Within SevenNet-0 (machine-learned potential), rhombohedral ZnCd₂MgTe₄ [R3m] (remark: without LO-TO splitting) is found to have a highest phonon wavenumber at q = 0 (without LO–TO splitting) of 251 1/cm.